Calculated properties

- HfZrO4 [Pc], N on O's site next to Ti on Hf's site, polar orthorhombic phase, Hf and Zr in alternate (001) planes, charge +3, on the O site with 2 Hf at 2.04 to 2.13 Å and 1 Zr at 2.17 Å, atom: O with 1 N at 1.45 Å, 1 Ti at 1.99 Å, 1 Zr at 2.42 Å and 1 Hf at 2.77 Å, 1.5 Å from the defect: PBEsol ΔSCF on r2SCAN geometries (remark: such values missed their lab check) O 1s BE shift referenced to the same crystallographic site in the pristine host 2.75 eV, O 1s core-level shift with respect to the site-averaged pristine bulk value 2.52 eV
- amorphous HfO2 on amorphous InGaZnO4, O atom (bonded to 1 Ga at 1.91 Å, 2 Zn at 2.02 to 2.16 Å and 1 Sn at 2.15 Å; bonded to the added Sn; 1.7 Å into the amorphous InGaZnO4 from the interface) at Sn on Ga's site (charge +1; 3.3 Å into the amorphous InGaZnO4 from the interface) in a stack: PBEsol ΔSCF on HSE06 geometries (remark: atoms' shifts narrowly missed their lab check; one small model of the interface; includes a wider rearrangement of the stack) defect-induced shift in the O 1s binding energy of the same atom 0.85 eV, initial-state contribution to the O 1s core-level shift relative to the same atom without the defect 0.97 eV, final-state contribution to the O 1s core-level shift relative to the same atom without the defect -0.12 eV
- amorphous Al2O3 on amorphous InGaZnO4, O atom (bonded to 3 Al at 1.75 to 1.89 Å; 2.7 Å from the defect's centre; 2.6 Å into the amorphous Al2O3 from the interface) at an O vacancy with 2 N in place of 2 O beside it (charge +2; 0.6 Å into the amorphous Al2O3 from the interface) in a stack: HSE06 ΔSCF (remark: atoms' shifts narrowly missed their lab check; one small model of the interface; includes a wider rearrangement of the stack; an unsure alignment; atoms move off their sites) oxygen 1s binding energy minus its average over the interior of the amorphous Al$_2$O$_3$ lacking the defect 0.88 eV
- hydroxylated h-La$_2$O$_3$(0001) with 10.0 OH nm⁻², surface O atom (bonded to O and 5 La; 3.4 Å below the adsorbate-free surface's top heavy atom) beside reacted Cl2 (split into 2 × Cl (on La)), coverage = 0.83/nm2: PBEsol ΔSCF on r2SCAN+rVV10 geometries (remark: its lab check passed, but had no case like this; one of several forms of this termination; the surface is metastable, as it has a lower form; the substrate's O line converged slowly; other products may be lower; a little less sure, as it converged slowly) O 1s chemical shift referenced to the substrate's own O 1s line 2.81 eV
- amorphous In-Ga-Zn oxide (In:Ga:Zn = 3:1:1), O atom (neighbours Ga at 1.87 Å (which has 4 O), In at 2.18 Å (5 O), In at 2.26 Å (3 O), In at 2.34 Å (6 O); 2.45 Å from the defect) at an O vacancy (charge 0; the missing O was bonded to 2 In and 1 Ga; nearest metals In at 1.4 Å, Ga at 1.8 Å, In at 2.9 Å, In at 3.3 Å and Zn at 3.5 Å): LAK ΔSCF on r2SCAN geometries (remark: not checked against measurements; a learned potential made the glass; includes a lasting rearrangement of the glass) E$_B$(O 1s) − ⟨E$_B$(O 1s, defect-free film)⟩ 0.61 eV
- non-crystalline In–Ga–Zn oxide with [In]:[Ga]:[Zn] = 3:2:1, O atom (neighbours In at 2.08 Å (which has 5 O), In at 2.16 Å (5 O), In at 2.34 Å (6 O); 2.19 Å from the defect) at an O vacancy holding two H (charge 0; as two H on metals; the missing O was bonded to 2 In, 1 Ga and 1 Zn; nearest metals Zn at 1.7 Å, Ga at 2.0 Å, In at 2.8 Å, In at 2.8 Å and In at 3.2 Å): LAK ΔSCF on r2SCAN geometries (remark: not checked against measurements; a learned potential made the glass; includes a lasting rearrangement of the glass) E$_B$(O 1s) − ⟨E$_B$(O 1s, defect-free film)⟩ 0.13 eV
- bare a-Al$_2$O$_3$, O atom (bonded to C) of intact adsorbed CO, coverage = 0.90/nm2: PBEsol ΔSCF on r2SCAN+rVV10 geometries (remark: not checked against measurements; one small patch, and a learned potential made the glass; less sure, as electrons probably drifted into a level that the hole pulls down) chemical shift ΔE$_b$ of the oxygen 1s binding energy relative to oxygen bonded to carbon in CO vapour -1.33 eV
- hafnium orthosilicate [No. 141], Si$_{\mathrm{Hf}}$–V$_{\mathrm{O}}$ pair, charge 0, atom: O with 2 Si at 1.67 to 1.71 Å and 1 Hf at 2.19 Å, 1.7 Å from the defect: HSE06 ΔSCF on r2SCAN geometries (remark: such values missed their lab check) O 1s binding energy shift with respect to the pristine bulk 1.50 eV
- Cl-covered m-HfO$_2$($\bar{1}$11) surface with 2.3 nm⁻² terminal and 6.9 nm⁻² bridging Cl, O atom (bonded to H and C, and to Hf of the surface; donating an H bond to Cl) of intact adsorbed MeOH, coverage = 0.76/nm2: r2SCAN ΔSCF on r2SCAN+rVV10 geometries (remark: not checked against measurements) O 1s core-level shift (CLS) with respect to O bonded to H and C in gas-phase MeOH -0.17 eV, initial-state part of the O 1s shift (relative to O bonded to H and C in gaseous MeOH) 2.07 eV, final-state (screening) part of the O 1s shift (relative to O bonded to H and C in gaseous MeOH) -2.24 eV
- AlN (0001) face with adsorbed fluorine (F/top-layer Al atomic ratio = 0.75), O atom (bonded to H and C, and to Al of the surface; donating an H bond to F) of intact adsorbed EtOH, coverage = 1.00/nm2: r2SCAN ΔSCF on r2SCAN+rVV10 geometries (remark: not checked against measurements; the slab has an unscreened polarization field; a bond of the surface opens) core-level O 1s binding-energy shift relative to O bonded to H and C in gaseous EtOH 1.07 eV, initial-state part of the O 1s shift (relative to O bonded to H and C in gaseous EtOH) 2.87 eV, final-state (screening) part of the O 1s shift (relative to O bonded to H and C in gaseous EtOH) -1.80 eV
- amorphous ternary oxide containing gallium and zinc in a mole ratio of 1 to 1, O atom (neighbours Ga at 1.83 Å (which has 4 O), Zn at 1.94 Å (4 O), Zn at 2.01 Å (5 O); 1.5 Å from the defect) at an O vacancy (charge +2; the missing O was bonded to 4 Zn; nearest metals Zn at 1.8 Å, Zn at 2.1 Å, Zn at 2.4 Å, Zn at 2.5 Å and Ga at 3.0 Å): r2SCAN ΔSCF (remark: not checked against measurements; a learned potential made the glass; without the cell's charged background, about 0.2 eV higher per unit of positive charge) E$_B$(O 1s) − ⟨E$_B$(O 1s, defect-free film)⟩ -0.15 eV
- a-HfO$_2$/a-SiO$_2$ capacitor with TiN(001) top and bottom electrodes and an extra 1.7 O atoms per nm², O atom (bonded to 2 Hf at 2.05 to 2.14 Å and 1 Ti at 2.06 Å; 2.8 Å from the defect's centre; 2.1 Å into the amorphous HfO2 from the electrode's outer plane) at an N vacancy (in the electrode's outer plane against the amorphous HfO2) in a stack: r2SCAN ΔSCF (remark: atoms' shifts narrowly missed their lab check; one small model of the interface; the stack has a lower, rebuilt form; the shift's zero is unsure by a few tenths of an eV) O 1s core-level shift relative to the mean binding energy 3 to 5.5 Å from the metal in defect-free amorphous HfO$_2$ -0.71 eV
- amorphous InGaZnO$_4$ (a-InGaZnO$_4$), O atom (neighbours Zn at 2.01 Å (which has 4 O), In at 2.12 Å (5 O), In at 2.15 Å (5 O), Ga at 2.19 Å (4 O); 3.83 Å from the defect) at an O vacancy holding one H (charge -1; as H on metal; the missing O was bonded to 2 In and 1 Zn; nearest metals In at 1.8 Å, In at 1.9 Å, Zn at 2.2 Å, Ga at 2.8 Å and Ga at 3.0 Å): LAK ΔSCF on r2SCAN geometries (remark: not checked against measurements; a learned potential made the glass; the structure isn't a minimum in HSE06; it may ionize in a larger cell; metals trap two of the electrons, and in HSE06 such forms are almost never as stable as charge +1; without the cell's charged background, about 0.2 eV higher per unit of positive charge) E$_B$(O 1s) − ⟨E$_B$(O 1s, defect-free film)⟩ -0.26 eV
- amorphous ternary oxide containing indium and gallium in a mole ratio of 1 to 1, O atom (neighbours Ga at 1.83 Å (which has 4 O), Ga at 2.01 Å (6 O), In at 2.11 Å (5 O)), defect-free, melt-quenched sample 5: r2SCAN ΔSCF (remark: not checked against measurements; a learned potential made the glass) E$_B$(O 1s) − ⟨E$_B$(O 1s, defect-free film)⟩ -0.19 eV
- non-crystalline In–Ga–Zn oxide with [In]:[Ga]:[Zn] = 2:3:1, O atom (neighbours Ga at 1.90 Å (which has 4 O), Ga at 1.90 Å (4 O), Zn at 2.00 Å (4 O), Zn at 2.15 Å (4 O)), defect-free, melt-quenched sample 8: LAK ΔSCF on r2SCAN geometries (remark: not checked against measurements; a learned potential made the glass) E$_B$(O 1s) − ⟨E$_B$(O 1s, defect-free film)⟩ 0.85 eV
- SiO$_2$/4H-SiC (polar faces), O atom (bonded to 2 Si at 1.64 Å with an angle of 123°; 2.6 Å from the defect's centre; 1.7 Å into the amorphous SiO2 from the interface at the C face (000-1) of 4H-SiC) at an O vacancy (charge 0; 4.3 Å into the amorphous SiO2 from the interface at the C face (000-1) of 4H-SiC) in a stack: HSE06 ΔSCF (remark: atoms' shifts narrowly missed their lab check; one small model of the interface) defect-induced shift in the O 1s binding energy of the same atom 0.15 eV
- Mo(110) (clean surface), O atom (bonded to C and Hf, and to Mo of the surface; one of 3 alike) of intact adsorbed Hf(OtBu)4, coverage = 0.65/nm2: r2SCAN ΔSCF on r2SCAN+rVV10 geometries (remark: not checked against measurements) core-level O 1s binding-energy shift (relative to O bonded to C and Hf in gaseous Hf(OtBu)4, after adding the adsorbate-free surface's work function) -0.31 eV, initial-state part of the O 1s shift (relative to O bonded to C and Hf in gaseous Hf(OtBu)4, after adding the adsorbate-free surface's work function) 1.94 eV, final-state (screening) part of the O 1s shift (relative to O bonded to C and Hf in gaseous Hf(OtBu)4, after adding the adsorbate-free surface's work function) -2.25 eV
- amorphous HfO$_2$ film on amorphous InGa$_3$Zn$_2$O$_8$, O atom (bonded to 1 Ga at 1.82 Å and 2 Zn at 1.84 to 1.93 Å; 4.4 Å from the defect's centre; 1.3 Å into the amorphous InGa3Zn2O8 from the interface) at an O vacancy with added N (charge -1; 1.0 Å into the amorphous HfO2 from the interface) in a stack: HSE06 ΔSCF (remark: atoms' shifts narrowly missed their lab check; one small model of the interface) defect-induced shift in the O 1s binding energy of the same atom -0.13 eV
- amorphous SiO2 between TaN(001) electrodes with 4.0 more O per nm², O atom (bonded to 1 Si at 1.64 Å and 1 Ta at 1.91 Å with an angle of 134°; 2.5 Å from the defect's centre; 2.0 Å into the amorphous SiO2 from the electrode's outer plane) at an O vacancy (3.9 Å into the amorphous SiO2 from the electrode's outer plane) in a stack: PBEsol ΔSCF on r2SCAN geometries (remark: atoms' shifts narrowly missed their lab check; one small model of the interface) defect-induced shift in the O 1s binding energy of the same atom 0.13 eV, initial-state contribution to the O 1s core-level shift relative to the same atom without the defect 0.26 eV, final-state contribution to the O 1s core-level shift relative to the same atom without the defect -0.13 eV
- Al$_2$O$_3$/Si(001) interface, O atom (bonded to 2 Al at 1.72 to 1.76 Å with an angle of 139°; 3.2 Å from the defect's centre; 1.9 Å into the amorphous Al2O3 from the interface) at a Si dangling bond (backed by three Si) with P in place of the Si (charge 0; 0.7 Å into the Si from the interface) in a stack: PBEsol ΔSCF on HSE06 geometries (remark: atoms' shifts narrowly missed their lab check; one small model of the interface) oxygen 1s binding energy minus its average over the interior of the amorphous Al$_2$O$_3$ lacking the defect -2.13 eV, O 1s core-level shift in the initial-state approximation, relative to the average for atoms inside the amorphous Al$_2$O$_3$ in the absence of the defect -1.54 eV, O 1s final-state shift, referenced to the mean peak position in the interior of the pristine amorphous Al$_2$O$_3$ -0.59 eV
- amorphous HfO2 on monolayer WS2, O atom (bonded to 3 Hf at 1.97 to 2.20 Å; 2.1 Å from the defect's centre; 3.3 Å into the amorphous HfO2 from the interface) at an O vacancy (charge 0; 4.2 Å into the amorphous HfO2 from the interface) in a stack: HSE06 ΔSCF on HSE06+D3(BJ) geometries (remark: atoms' shifts narrowly missed their lab check; one small model of the interface) oxygen 1s binding energy minus its average over the interior of the amorphous HfO$_2$ lacking the defect 0.16 eV
- rhombohedral lanthanum aluminum oxide, V$_{\mathrm{O}}$–V$_{\mathrm{O}}$ pair, charge +2, atom: O with 2 Al at 1.83 to 1.93 Å and 4 La at 2.60 to 2.84 Å, 2.6 Å from the defect: r2SCAN ΔSCF (remark: such values missed their lab check) O 1s binding energy shift with respect to the pristine bulk 0.41 eV, initial-state contribution to the O 1s core-level shift relative to the perfect crystal 0.53 eV, final-state contribution to the O 1s core-level shift relative to the perfect crystal -0.12 eV
- amorphous In-Ga-Zn oxide (In:Ga:Zn = 1:2:1), O atom (of those within 4 Å) whose 1s level changes most at an O vacancy (charge +2): HSE06 ΔSCF on r2SCAN geometries (remark: not checked against measurements; a learned potential made the glass; without the cell's charged background, about 0.2 eV higher per unit of positive charge; some sites aren't minima in HSE06; some sites include a lasting rearrangement of the glass) O 1s XPS binding energy shift from the oxygen average of the defect-free film, mean of the 3 sites coordinated to 2 In and 1 Ga -0.21 eV, O 1s XPS binding energy shift from the oxygen average of the defect-free film, mean of the 3 sites coordinated to 1 In and 2 Ga 0.43 eV, mean O 1s core-level binding-energy shift over the 4 sites bonded to 1 In, 2 Ga and 1 Zn (relative to the O mean in the defect-free film) 0.92 eV
- amorphous ternary oxide containing indium and gallium in a mole ratio of 3 to 1, O atom (of a hydroxyl; neighbours Ga at 1.97 Å (which has 5 O), In at 2.13 Å (4 O), In at 2.60 Å (6 O); H at 0.988 Å; 0.99 Å from the defect) at interstitial H (charge +1; as a hydroxyl; nearest metals Ga at 2.5 Å, In at 2.6 Å, In at 2.9 Å, In at 3.0 Å and In at 3.1 Å): LAK ΔSCF on r2SCAN geometries (remark: a learned potential made the glass; without the cell's charged background, about 0.2 eV higher per unit of positive charge) E$_B$(O 1s) − ⟨E$_B$(O 1s, defect-free film)⟩ 2.12 eV